DFT results

SiF6-pillared Mg(pyrazine)2 framework at a strain of +1% | The DFT code (rVV10) | largest free sphere diameter Df 3.62 Å | −ΔE_ads(CO2) 48.3 kJ/mol | −ΔE_ads(C2H2) 54.0 kJ/mol